{"compound": "trigonal SnTiS₄", "space_group": "P3m1, No. 156", "method": "PBE+D3(BJ)", "lattice constant a [Å]": 3.534, "lattice constant c [Å]": 11.46}
{"compound": "monoclinic SnHf₃O₈", "space_group": "C2/m, No. 12", "method": "DFT (PBE)", "lattice constant a [Å]": 9.709, "lattice constant b [Å]": 6.459, "lattice constant c [Å]": 4.856, "density [g/cm³]": 8.530, "mean distance to the nearest neighbour [Å]": 2.092, "mean distance from Sn to its 6 nearest neighbours [Å]": 2.099}
{"compound": "tetragonal Al₂BaTe₄", "space_group": "I422, No. 97", "method": "DFT (PBEsol)", "lattice constant a [Å]": 8.462, "lattice constant c [Å]": 6.649, "density [g/cm³]": 4.894, "mean distance to the nearest neighbour [Å]": 2.768, "shortest distance between two atoms [Å]": 2.637}
{"compound": "monoclinic Ga₂PAs", "space_group": "Pm, No. 6", "system": "Se_As (site 1 of 3), 1 out of 6", "method": "DFT-LDA", "lattice constant a [Å]": 6.802, "lattice constant b [Å]": 3.903, "lattice constant c [Å]": 9.535, "mean distance from the doped site to its 4 nearest neighbours [Å]": 2.521, "change in volume per atom [%]": 1.315}